DFT results

| Compound | Functional | Shortest bond from adsorbate Rh to surface Rh [Å] | Shortest bond from adsorbate C to surface Rh [Å] | Shortest bond from adsorbate H to surface Rh [Å] | Longest C-C bond length within the adsorbate [Å] | Longest Rh-C bond length within the adsorbate [Å] | C-H bond length within the adsorbate [Å] |
|---|---|---|---|---|---|---|---|
| Rh–(cyclic CH2CH2CHCHCH2CHCHCH) fragment on the Rh(211) surface | rev-vdW-DF2 | 2.59 | 2.15 | 1.87 | 1.53 | 2.19 | 1.17 |